Computed values

Within PBEsol on HSE06 geometries, interstitial Au in wurtzite GaN (P63mc) (charge 0, spin 1/2, about C1 symmetry, nucleus: Ga with 4 N at 1.93 to 1.95 Å, 4.92 Å from the atom with the most spin) is found to have a quadrupole coupling eQVzz/h of ⁶⁹Ga of 2.46 MHz and a net spin on the atom (in its Voronoi cell) of 0.011 electrons.